DFT results

With HSE06 hybrid DFT, we obtain for ZrMoO4 (space group P2/c) a theoretical band gap of 1.36 eV.
Calculations on Lu31GaO32(O2)16 (space group Cm) with HSE06 hybrid DFT yield a theoretical band gap of 5.43 eV.
Calculations on BaSeF6 (space group P1) with HSE06 hybrid DFT yield a theoretical band gap of 6.34 eV.
Calculations on ZrHf3C4 (space group Pm-3m, no. 221) with r2SCAN+rVV10 yield a theoretical band gap of 0.00 eV.
With HSE06 hybrid DFT, we obtain for Cu2HgSnTe2S2 (space group Fmm2) a theoretical band gap of 0.29 eV.
Calculations on PdSr8Ba23O32 (space group P4/mmm, no. 123) with r2SCAN0 yield a theoretical band gap of 3.48 eV.
Calculations on Zn2BaO3 (space group Immm, no. 71) with evGW0 yield a theoretical band gap of 3.80 eV.
Measurements on Li (bcc, Im-3m) find a band gap of 0 eV (a metal, no gap). Calculations on face-centered cubic Li (non-spin-polarized) with r2SCAN meta-GGA yield a theoretical band gap of 0.00 eV.